{"compound": "Si(111) with singly terminated top-layer atoms (2.6 per nm² carrying Cl instead of H, any others keeping H)", "system": "recoil ejection of SiCl from the surface, 1.15 nm² cell, 0 K, initial velocity along the outward normal given to the whole SiCl unit, which is anchored by 3 Si-Si bonds and whose Si sits 2.08 Å below the top atom", "method": "r²SCAN", "remark": "this method missed its lab check on differences between elements' cohesive energies", "frozen-atom removal energy (to take neutral SiCl far away with every atom frozen) [eV]": 6.29}
{"compound": "rearranged form of amorphous Si3N4 with NH2 and NH, then modified (added HCl: 5.2 per nm²)", "system": "recoil ejection of NH4 from the surface, kick along the outward normal to the group NH4 as a whole, which has no covalent bonds to the surface and whose N lies 1.01 Å below the highest atom, 1.16 nm² cell at 0 K", "method": "r2SCAN+rVV10 on r2SCAN geometries", "remark": "not checked against measurements; it's an ion on the surface but leaves neutral, so this includes moving an electron; a learned potential made the glass", "frozen-atom removal energy (to take neutral NH4 far away with every atom frozen) [eV]": 5.55}
{"compound": "α-quartz SiO2(0001) with 9.7 geminal silanols per nm², then modified (added HCl: 0.7 per nm²)", "system": "recoil ejection of HCl from the surface, kick along the outward normal to the group HCl as a whole, which has no covalent bonds to the surface and whose Cl is outermost, 1.44 nm² cell at 0 K", "method": "HSE06 on r2SCAN geometries", "remark": "not checked against measurements", "frozen-atom removal energy (to take neutral HCl far away with every atom frozen) [eV]": 0.47}
{"compound": "Si0.5Ge0.5(100), with OH on each dimer's Si and H on its Ge, on alternate sides of the row", "system": "recoil ejection of OH from the surface, whole OH group kicked along the outward surface normal, 1 O–Si bond to the surface, group's O atom 0.57 Å below the topmost atom, 1.22 nm² cell, 0 K", "method": "HSE06 on r2SCAN geometries", "remark": "not checked against measurements", "frozen-atom removal energy (to take neutral OH far away with every atom frozen) [eV]": 4.69}